Computed values

1. intermetallic EuAuIn$_4$ (space group #63): r²SCAN logarithmic derivative of the magnetic moment with respect to volume 0.02, incompressibility K 55.7 GPa
2. La$_2$Ir$_4$ZnAs$_3$ (lanthanum iridium zinc arsenide) (space group #115): r²SCAN imaginary part of the interband dielectric function at 3 eV 16, imaginary part of the interband dielectric function at 5 eV 9.2